1. hydroxylated monoclinic HfO2(001), with 7.6 bridging OH per nm², N atom (in C7H11HfN; bonded to 2 C and Hf, and to Hf of the surface) of the adsorbed product of the step O-H* + O-Hf(C5H5)(NMe2)2* → (O)2Hf(C5H5)(NMe2)* + HNMe2 (earlier: HfCp(NMe2)3 binds at O-H and loses NMe2 as HNMe2), coverage 0.95 per nm²: HSE06 ΔSCF on r2SCAN+rVV10 geometries (remark: its lab check passed, but had no case like this; the product may have lower forms) binding energy Eb of the nitrogen 1s level with respect to the vacuum level of the surface without adsorbates (calibrated to one measured line) 403.09 eV
2. hafnon (HfSiO₄), Co-on-Hf substitution, charge 0, spin 5/2, about Cs symmetry, nucleus: O with 1 Si at 1.64 Å, 1 Co at 2.12 Å and 1 Hf at 2.22 Å, 2.12 Å from the atom with the most spin: HSE isotropic hyperfine interaction with the oxygen-17 nucleus -14.1 MHz, anisotropic ¹⁷O hyperfine coupling constant b (A∥ = a + 2b) -1.82 MHz, ¹⁷O NQCC 3.91 MHz, quadrupolar asymmetry parameter ηQ 0.76, N↑ − N↓ in the atom's Voronoi cell 0.086 electrons, l = 0 projected spin population in the atom's PAW sphere 0.009 electrons
3. ZnGaInO₄ (P2/m, #10), complex of an In vacancy and a Si-on-Ga substitution, with its cations ordered, on the In site with 6 O neighbours at a mean 2.19 Å, net spin 2 μB at charge 0 and 1 μB at charge -1: r²SCAN (remark: one charge is never the lowest (negative U); the same atoms are lower as another defect) ΔQ in the one-dimensional configuration coordinate diagram (0/-1) 1.47 amu^½ Å, ΔR_max between charge states 0 and -1 0.08 Å
4. gaseous ZnPh, name: phenylzinc: binary-encounter-Bethe (BEB) theory on G0W0 levels//ωB97X-D3(BJ) (remark: not checked against measurements) σ_ion (total, electron impact, 50 eV) 16.7 Å², σ_ion (total, electron impact, 70 eV) 17.5 Å², σ_ion (total, electron impact, 100 eV) 17.1 Å², σ_ion (total, electron impact, 200 eV) 13.8 Å², σ_ion (total, electron impact, 500 eV) 8.41 Å², σ_ion (total, electron impact, 1000 eV) 5.24 Å²
5. wurtzite ZnO (P63mc), Cu on Zn's site next to S on O's site, charge 0, spin 1/2, about Cs symmetry, nucleus: O with 4 Zn at 1.97 to 1.98 Å, 5.4 Å from the atom with the most spin: r2SCAN on HSE06 geometries (remark: the sign means little, as η is near 1) ¹⁷O NQCC -0.43 MHz
6. amorphous GaZnO_x (Ga/Zn = 1/2), Zn atom (bonded to 4 O; 2.66 Å from the defect) at an O vacancy (charge +2; the missing O was bonded to 3 Zn; nearest metals Zn at 2.1 Å, Zn at 2.7 Å, Zn at 2.7 Å, Ga at 3.2 Å and Zn at 3.3 Å): LAK on r2SCAN geometries (remark: such values missed their lab check; a learned potential made the glass; includes a lasting rearrangement of the glass) C_Q(⁶⁷Zn) -24.3 MHz
7. amorphous LaAlO3, reaction La-O + H2 → La-H + H-O of one molecule with one La-O bond, at one 2.68 Å bond picked as typical, with the attacked La bonded to 6 O, and the leaving O to 1 Al and 3 La at angles of 92°, 100° and 141° to the bond: rev-vdW-DF2 on r2SCAN+rVV10 geometries (remark: the same calculation in r2SCAN+rVV10 missed its lab check on reaction energies; a learned potential made the glass; other bonds change too; the search is unsure in glasses with a metal; the attacked bond doesn't fully break) product-state energy with the free molecule plus empty glass as the zero of energy (negative = more stable) 1.55 eV
8. deposition of solid TiSi by Ti(C₆H₆)₂(g) + SiCl₄(g) + 2 H₂(g) → TiSi(s) + 2 C₆H₆(g) + 4 HCl(g): r2SCAN+rVV10//rev-vdW-DF2 (remark: this method missed its lab check, putting depositions too far uphill) reaction energy (electronic) 1.72 eV, ΔG at 200 °C with each gas at 1 bar 0.30 eV, ΔG at 300 °C with each gas at 1 bar 0.01 eV, ΔG at 400 °C with each gas at 1 bar -0.29 eV
9. AlN, native Al interstitial, charge +3, Cs symmetry, local vibrational mode: the highest of 2, mostly of atoms other than the defect's Al: RPBE at r2SCAN's lattice (remark: may lie within the host's longitudinal optical band) harmonic vibrational frequency 911 cm⁻¹
10. MgZnO2 (Pmc21) with Ge on 6.25% of the Mg sites (1.3×10²¹ cm⁻³), ordered alloy, periodic array of neutral dopants, at the undoped r2SCAN lattice, no spin-orbit coupling: LAK on r2SCAN geometries (remark: not checked against measurements; one dopant per cell can't show mixed charge states) free carriers per dopant in the host bands 0.00
11. acid ionization [As(C₂H₃O₂)(OH)₂](aq) ⇌ H⁺(aq) + [AsO(C₂H₃O₂)(OH)]⁻(aq), ligand, in any protonation state: acetate: ωB97M-V/SMD//B3LYP-D4 with 12 explicit outer waters (remark: this method missed its lab check; the method's mean absolute error on like measurements is 1.6 log units) dissociation constant (pKa, 25 °C) 8.5, standard reaction Gibbs energy at 25 °C 48.7 kJ mol⁻¹
12. TS(RuCl₂(CO)₂ + CH₃CH₂I → Ru(C₂H₅)Cl₂I(CO)₂, gas-phase oxidative addition), singlet path: ωB97X-D3(BJ) breaking C–I bond length 2.49 Å, Mayer bond order (MBO) of the C–I bond being broken 0.59, interatomic distance R(Ru-C) of the incipient bond 2.40 Å, Mayer's bond order for the nascent ruthenium-carbon bond 0.38, interatomic distance R(Ru-I) of the incipient bond 2.72 Å, Mayer's bond order for the nascent ruthenium-iodine bond 0.67
13. [MoO₂(C₂HO₄)₂(H₂O)](aq), octahedral, singlet, ligand bound by 3 carboxyl O, protonated at carboxyl O ×2; ligand, in any protonation state: oxalate: ωB97M-V/SMD//B3LYP-D4 with 12 explicit outer waters total intrinsic atomic orbital (IAO) charge on the outer waters 0.34 e
14. amorphous GaZnO_x (Ga/Zn = 5/1), Ga atom (bonded to 4 O; 3.47 Å from the defect) at an O vacancy (charge 0; the missing O was bonded to 3 Ga; nearest metals Ga at 1.2 Å, Ga at 1.7 Å, Ga at 2.6 Å, Ga at 3.1 Å and Ga at 3.1 Å): LAK on r2SCAN geometries (remark: such values missed their lab check; a learned potential made the glass; includes a lasting rearrangement of the glass) ⁷¹Ga QCC (C_Q) -15.9 MHz
15. amorphous indium tin oxide (In:Sn = 5:1 in atomic ratio) with interstitial hydrogen, 155-atom sample no. 5: DD-PBE0 (remark: a learned potential made the glass; the activation energy is too high, to judge by measurements on In-Ga-Zn oxides) Em (long-range, from the deepest site), q = +1 1.40 eV
16. ZrHfO₄ (Pc, #7), complex of a W-on-Hf substitution and a Sr-on-Hf substitution, polar orthorhombic phase, Hf and Zr in alternate (001) planes, charge -2, spin 1, about C1 symmetry, nucleus: Zr with 7 O at 2.04 to 2.25 Å, 3.43 Å from the atom with the most spin: r2SCAN on HSE06 geometries (remark: not checked against measurements) ⁹¹Zr quadrupole coupling constant CQ 18.8 MHz
17. substitutional Mn on the B site (Mn_B) in freestanding monolayer h-BN: HSE (remark: such sites, shapes and spins missed their lab check) μ_spin, net, at charge +1 3 μ_B, distance from Mn to the nearest N atom, charge state q = +1 1.75 Å, q_Bader(Mn), charge state +1 1.58 e, μ_spin, net, at charge 0 4 μ_B, distance from Mn to the nearest N atom, charge state q = 0 1.81 Å, q_Bader(Mn), charge state 0 1.50 e
18. a-SiC:H (42 at.% H, Si₄₀C₄₄H₆₀), reaction Si-CH3 + H2S → Si-SH + CH4 of one molecule with one Si-CH3 bond, at the bond with the lowest transition state found: rev-vdW-DF2 on r2SCAN+rVV10 geometries (remark: barely checked against measurements; the glass is a bond-switching model; probably about 0.2 eV too low, to judge by coupled cluster on molecules) barrier to reaction from the molecule's energetically most favourable state beside the bond 1.78 eV
19. β-Si₃N₄(101̄0) with 4.5 NH₂/nm² and 4.5 NH/nm², band of the symmetric N-H stretch of hydrogen-bonded NH2 bonded to Si (one mode per cell) at the reacting site after the step N-H* + SiMe3(NMe2) → N-SiMe3* + HNMe2, 1.3 nm² cell: rev-vdW-DF2 (remark: the product may have lower forms) average length of the stretching bonds 1.028 Å
20. Mn diffusion along the coincidence interface of Cu(111) with two sheets of 2H-MoS2, matched at 19:12 surface cells, rotated by 6.6°, MoS2 strained by -0.2% and -0.2%: RPBE+D4 (remark: the same calculation in r2SCAN missed its lab check; an idealized interface) ΔE_sub of Mn relative to the most stable Mn state there 0.00 eV, relative energy of the substitutional Mn–vacancy pair on Cu sites, referenced to the most stable Mn state there 0.73 eV, Mn interstitial(cy) energy relative to the Mn ground-state configuration there 1.03 eV
21. monoclinic ZrO₂(1̄11) hydroxylated to 4.5 bridged OH groups/nm², surface Zr atom (bonded to 8 O; 1.9 Å below the adsorbate-free surface's top heavy atom) beside intact adsorbed Si(nPr)(OMe)3, coverage 0.75 per nm²: r2SCAN on r2SCAN+rVV10 geometries (remark: a bond of the surface opens) atoms-in-molecules (AIM) charge on Zr in the ground state 2.67 e, Bader atomic charge q(Zr) in the core-hole final state, hole charge counted 2.71 e
22. a-In–Ga–Zn–O with cation ratio In:Ga:Zn = 3:1:1, O atom (bonded to 3 In; to 4 In without the defect; 2.68 Å from the defect) at an O vacancy holding one H (charge -1; as H on metal; the missing O was bonded to 2 In and 2 Zn; nearest metals Zn at 1.7 Å, In at 2.2 Å, Zn at 2.3 Å, In at 2.6 Å and Zn at 3.7 Å): r²SCAN (remark: not checked against measurements; a learned potential made the glass; it may ionize in a larger cell; metals trap two of the electrons, and in HSE06 such forms are almost never as stable as charge +1; without the cell's charged background, about 0.2 eV higher per unit of positive charge; with the core hole its sign may differ) ΔEB(O 1s, initial state) with respect to the pristine-film O average -0.62 eV, initial-state O 1s core-level binding energy shift relative to the same atom in the defect-free structure -0.73 eV
23. a single Sb adatom on Si(111), with one Cl on each top Si atom: HSE06+D3(BJ)//r2SCAN+rVV10 (remark: not checked against measurements; the adatom is metastable, as it's lower once it enters or rearranges the surface) adsorption energy referenced to the isolated gas-phase atom (negative if bound) -0.214 eV
24. hydroxyl-covered (0001) face of alpha-Al₂O₃ bearing 15.3 bridged OH groups per square nanometre, N atom (in C10H24N3W; bonded to 2 C and W) of the adsorbed product of the step O-H* + W(NtBu)2(NMe2)2 → O-W(NtBu)2(NMe2)* + HNMe2, coverage 0.73 per nm²: HSE06 ΔSCF on r2SCAN+rVV10 geometries (remark: not checked against measurements; the product may have lower forms) core-level N 1s binding-energy shift relative to N bonded to 2 C and W in gaseous W(NtBu)2(NMe2)2 -1.73 eV
25. interstitial O near the interface of amorphous HfO2 on amorphous In2O3, 3.1 Å into the amorphous HfO2 from interface 1, bonded to 3 Hf at charge 0, bonded to 3 Hf at charge -2: r²SCAN (remark: one site in one model; includes a wider rearrangement of the stack; the defect moves or rebonds away from this site; not converged with the cell's size; its depth differs with its charge; the same calculation in HSE06 missed its lab check) 0/-2 CTL referenced to the VBM of amorphous In₂O₃ 0.72 eV
26. ferroelectric o-phase (Pca21) ZrO₂ (111) layer between two grounded Ru (0001) contacts, 6 cation planes thick, hcp Ru strained to fit the film, abrupt single-domain model, polarization counted from cubic fluorite, with 1/2 O added for each outermost cation at its top interface, at the bottom electrode: r2SCAN+rVV10 (remark: this method missed its lab check; includes any change in the interface's bonding) switching-induced shift of the electron injection barrier (P away from minus toward the electrode) -0.21 eV, effective screening length -0.027 Å
27. reaction Si2Cl6* → 2 SiCl3* on Si-terminated CoSi2(111) precovered with 3.4 (Cp) per nm², 1.49 nm² cell: harmonic transition-state theory on RPBE//rev-vdW-DF2 (remark: the layer rearranges into a higher form than its reference, and a lower one may exist; the search may have missed a lower arrangement of the layer; the barrier may be too low, as DFT didn't follow the whole path; DFT didn't follow the whole path; may be too fast, as any rise to the separated fragments isn't counted) log10 of the reactive sticking coefficient at 300 °C, neglecting site blocking by the layer -52.8
28. surface reaction MoBr₄_ads → MoBr₃_ads + Br_ads on Mo(110) with 10.7 × 10¹⁴ cm⁻² of preadsorbed H, 1.12 nm² cell: harmonic transition-state theory on optB88-vdW//rev-vdW-DF2 (remark: the same calculation in rev-vdW-DF2 missed its lab check on clean surfaces' barriers; it may split as it lands; may be too fast, as any rise to the separated fragments isn't counted) log10 k_fwd (s⁻¹) at 200 °C 5.5, log10 k_fwd (s⁻¹) at 300 °C 6.7, log10 k_fwd (s⁻¹) at 400 °C 7.6
29. OH coadsorbed with EtCp on Ir(211) (EtCp preadsorbed at 1.6 nm⁻²), 1.82 nm² cell: rev-vdW-DF2 d_min(O–Ir), adsorbate O to surface Ir 2.12 Å, internal O-H bond length of the adsorbate 0.98 Å
30. product complex of the gas-phase oxygen transfer Ir(CH2CHCH2)(CO)2 + N2O → IrO(CH2CHCH2)(CO)2 + N2, singlet: ωB97X-D3(BJ) (remark: spin-contaminated) entropy difference ΔS vs. free reactants (298 K, 1 bar) -108.6 J/(mol K), overall charge on the first reactant's atoms by Hirshfeld (stockholder) partitioning 0.30 e, absolute value of the total spin population summed over the first reactant's atoms 0.71
31. NbN (P6̄m2, #187), Cd-on-N substitution, rich limits set by the pure elements or spontaneous vacancies, ignoring other compounds: optB86b-vdW on r2SCAN geometries (remark: not checked against measurements; a structure wasn't relaxed in its final electronic state) defect formation energy of dissolved Cd, Nb-rich chemical potentials, bulk Cd reference 9.76 eV, defect formation energy of dissolved Cd, N-rich chemical potentials, bulk Cd reference 12.43 eV
32. interface-adjacent H interstitial at the coherent In₀.₅Ga₀.₅As/InP(001) heterointerface, 3.4 Å into the InP from interface 1, bonded to 1 P at charge +1, bonded to 1 In at charge -1: r²SCAN (remark: one site in one model; one charge is only metastable; its depth differs with its charge; the same calculation in HSE06 missed its lab check) +1/0 trap level above the In₀.₅Ga₀.₅As valence band edge 0.87 eV, +1/-1 trap level above the In₀.₅Ga₀.₅As valence band edge 0.59 eV, 0/-1 trap level above the In₀.₅Ga₀.₅As valence band edge 0.32 eV